compound; space group; system; functional; remark; electronic density of states near the Fermi level (within about 0.2 eV) [states/eV per atom]
Ta₃Ag₂; -; (110) film, about 7 Å thick, with Cd for the outermost Ag; DFT-HSE06; -; 0.634
orthorhombic AuAg₂(100) surface; Immm; 10.0 Å film; WC; doubtful; 0.253
rhombohedral Pt₃Cu₂; R-3m; -; N12; -; 0.788
Ni₃Bi₂Te₂; -; (001) film, about 12 Å thick (on the ordered crystal's own axes), with As for the outermost Bi; DFT-r2SCAN; -; 0.585
VGa3; I4/mmm; (100) surface, 9.2 Å film; WC; -; 0.654
rhombohedral Ta₂VC₂(11-20) surface; R-3m; 6.1 Å film; DFT-HSE06; -; 0.454
tetragonal Ti₂PtNi₂(100) surface; P4/mbm; 10.1 Å film; HISS; -; 0.353
cubic Mg₆Si₂N(111) surface; Fm-3m; 19.5 Å film; BEEF-vdW; -; 0.317
monoclinic Hf₂Zr₂N₃(110) surface; C2/m; 9.2 Å film; r²SCAN+D3(BJ)-ATM; -; 0.524
Heusler Rh2CuSn; Fm-3m; (110) surface, 4.3 Å film; DFT-HSE06; -; 0.488
Zr2TaC2N; P3m1; (11-20) surface, 6.5 Å film; DFT-HSE06; -; 0.330
TaZn3; P63/mmc; (0001) surface, 15.5 Å film; DFT-PBEsol; -; 0.574